Calculated properties

gas-phase reaction cyclo[CH2CH2CH2CH2CHCH] → cyclo[CH2CH2CH2CHCHCH] + H by a collision-limit estimate on ωB97M(2)//PBE0-D3(BJ) with Lindemann falloff (remark: not checked against measurements) => log10 of an upper bound on the rate constant in s⁻¹ (300 °C, in 100 Pa of N2) -15.2
Ir(acac)(CO)2 adsorbed on Ir(211), acac: acetylacetonate by RPBE//rev-vdW-DF2 (remark: the same calculation in rev-vdW-DF2 missed its lab check on binding energies) => harmonic free energy of adsorption at 10 Pa (200 °C) -0.60 eV, harmonic free energy of adsorption at 10 Pa (300 °C) -0.31 eV, harmonic free energy of adsorption at 10 Pa (400 °C) -0.02 eV
bare ruthenium(0001), reaction Hf(NMe2)4 → C8H23HfN4* + H* (by C-H scission; Hf(NMe2)4 = tetrakis(dimethylamido)hafnium) at a full inhibitor layer of 1,2,4-triazole (bound by triazole → C2H3N3*; 3.8 per nm²), 1.57 nm² cell, gas at 10 Pa by transition-state theory on optB88-vdW//r2SCAN+rVV10 (remark: not checked against measurements; with estimated vibrations) => Arrhenius activation energy of the reaction from the adsorbed state (250 °C) 0.45 eV, log10 of the rate constant of the reaction from the adsorbed state in s⁻¹ (250 °C) 4.3, log10 of the reverse rate constant in s⁻¹ (250 °C) 10.9, log10 of the reaction probability per collision (250 °C) -5.9
protonation of adsorbed acac by HCOOH* to form Hacac* and HCOO* on Mo(111), Hacac: acetylacetone (enol), acac: acetylacetonate by r2SCAN+rVV10//rev-vdW-DF2 (remark: not checked against measurements) => reaction energy (each species adsorbed separately) -0.01 eV
electron-impact cracking of RuI(CO) gas to Ru(CO)⁺ + I + 2e⁻ by B2GP-PLYP-D3(BJ)//ωB97X-D3(BJ) (remark: not checked against measurements; a ground state's spin is unsure) => thermochemical threshold energy at 0 K 10.08 eV
4H-SiC (space group P63mc), C on Si's site next to Ti on Si's site, 4H polytype, charge 0, C1 symmetry, local vibrational mode: the 3rd highest of 5 found about its light atoms, in a phonon gap by HSE06 at r2SCAN's lattice (remark: its lab check passed, but had no case like this; the defect has a further local mode, which wasn't calculated) => harmonic wavenumber 721 cm-1
zincblende gallium phosphide (space group F-43m), Tc-for-Ga substitution, net spin 1 μB at charge +1 and 0 μB at charge 0 by HSE06 + one-dimensional multiphonon theory (remark: other routes probably dominate; such values missed their lab check badly, and real capture can be far faster) => direct multiphonon capture cross-section at 300 K (hole capture at charge 0) 2.5e-18 cm², direct multiphonon capture cross-section at 150 K (hole capture at charge 0) 1.9e-18 cm², direct multiphonon capture cross-section at 450 K (hole capture at charge 0) 3e-18 cm², direct multiphonon capture coefficient at 300 K (hole capture at charge 0) 3.6e-11 cm³/s, activation energy of the capture cross-section near 300 K (hole capture at charge 0) 0.01 eV
hexagonal lanthanum sesquioxide (space group P-3m1, No. 164), Al(La), charge +1, spin 1/2, about Cs symmetry, nucleus: Al with 4 O at 1.80 to 1.81 Å, part of the defect, 3.39 Å from the atom with the most spin by PBEsol on HSE06 geometries => quadrupole coupling eQVzz/h of ²⁷Al 7.92 MHz, net spin on the atom (in its Voronoi cell) -0.002 electrons
Si3N4, recoiling N atom, β-Si3N4 structure, off the threefold axes, bonded to 3 Si, 182-atom cell at 0 K, kicked along [-0.5 1 -0.5 -0.02], 62° from pointing at a bonded neighbour, on a line that passes 0.0 Å from the N atom 4.8 Å ahead, one trajectory after a recoil of 29.7 eV by RPBE on r2SCAN geometries (remark: not checked against measurements) => potential energy over the perfect crystal's (at the trajectory's highest frame) 23.78 eV
the reaction Si2* → 2 Si* on Al-terminated θ-CuAl2(001) by r2SCAN+rVV10//rev-vdW-DF2 (remark: the same calculation in rev-vdW-DF2 missed its lab check; an earlier saddle may be higher; no saddle was found on the path) => energy of the proposed path's top above the adsorbed reactant 0.27 eV
W native oxide, modeled as a-WO3 with 4.1 OH/nm², reaction O-H* + MoO2Cl2 → O-MoO2Cl* + HCl at a full inhibitor layer of (dimethylamino)trimethylsilane (bound by SiMe3(NMe2) + H* → SiC3H9* + C2H7N; 2.7 per nm²), less one molecule per cell,, 1.46 nm² cell by ωB97M-V//r2SCAN+rVV10 (remark: not checked against measurements; one patch of a glass that a learned potential made) => transition-state energy (relative to the separated reactants) 0.82 eV, activation barrier (from the adsorbed state) 1.64 eV, shift of the transition-state energy by the inhibitor (inhibited less uninhibited surface, each at its best site) 1.03 eV, reaction energy (from the separated reactants to the adsorbed products) 0.40 eV, reaction energy (from the separated reactants to the separated products) 0.69 eV
CH2CHC* dissociation to CHCHC* + H* over Si-terminated HfSi(210) (lattice constants b < c < a) by r2SCAN+rVV10//rev-vdW-DF2 (remark: not checked against measurements) => reaction energy (each species adsorbed separately) 0.17 eV
bare Cu(111), reaction HfCpCl3 → HfCl3* + C5H5* (HfCpCl3 = trichloro(cyclopentadienyl)hafnium) at a full inhibitor layer of aniline (bound by aniline → C6H6N* + ½ H2; 5.4 per nm²), 1.48 nm² cell, gas at 10 Pa by transition-state theory on r2SCAN+rVV10 (remark: not checked against measurements; a surface atom is drawn up, over an unknown barrier; from a constrained structure, not a true saddle; with estimated vibrations) => log10 of the prefactor of the reaction from the adsorbed state in s⁻¹ (250 °C) 12.7, log10 of the rate constant of the reaction from the adsorbed state in s⁻¹ (250 °C) -21.0
gaseous ZnClI⁺, doublet, cation of: chloroiodozinc by ωB97X-D3(BJ) => harmonic wavenumber (mode 1 of 4 in ascending order) 62 cm-1, harmonic wavenumber (mode 2 of 4 in ascending order) 67 cm-1, harmonic wavenumber (mode 3 of 4 in ascending order) 184 cm-1, harmonic wavenumber (mode 4 of 4 in ascending order) 497 cm-1
freestanding (001)-oriented HfO2 thin film 6 cation layers thick, cut from the ferroelectric orthorhombic Pca2_1 phase, polar axis c, 1×2 cell, with 2 × (OH⁻ added on the positive face and H⁺ added on the negative face), doped with 1 Ta for Hf and 1 N for O per 52 Å² cell, dopants in the outermost cation layer at the polarization's positive face by r2SCAN on r2SCAN+rVV10 geometries (remark: not checked against measurements; includes a lasting rearrangement of the host; sensitive to the arrangement of H) => change on doping in the vacuum-level step (polarization's positive face minus polarization's negative face) -0.56 eV
[Sr(C3H2O4)(H2O)6](aq), square antiprismatic, singlet, ligand bound by 2 carboxyl O; ligand, in any protonation state: malonate by B3LYP-D4/C-PCM with 12 explicit outer waters => mean bond length from Sr to the ligand's carboxyl O 2.596 Å, mean bond length from Sr to water 2.673 Å, number of hydrogen bonds donated to the outer waters 9, number of hydrogen bonds accepted from the outer waters 8